Simulation summary

[DFT-PBE] Sr2PH (P3m1): V/N = 29.9 Å^3/atom
[DFT (LDA)] YLiOS (P3m1): m_e* = 0.81 mₑ